Calculations on the (100) surface of BeHgS2 (space group Pmn21) (5.5 Å film) with PBEsol yield a specific surface energy of 0.37 J/m².
Calculations on ordered Hf0.5Zr0.5Se3 (space group P-1, triclinic) with r2SCAN+D3(BJ) yield a harmonic average of the effective mass of holes over crystal directions of 0.566 m_0 and an energy of mixing ΔE_mix (reference states: HfSe3 and ZrSe3, both in space group P21/m) of -0.076 meV atom⁻¹.